DFT (PBEsol) predicts that As_Si in rhombohedral SrNiSi₂ (R3̄m) (1 in 16) has a density of states within about 0.4 eV of the Fermi level of 0.342 states/eV per atom. hybrid DFT (HSE06) gives tetragonal Sr₂Au₄AlSn₃ (P4̄m2) a density of states within about 0.4 eV of the Fermi level of 0.337 states/eV per atom.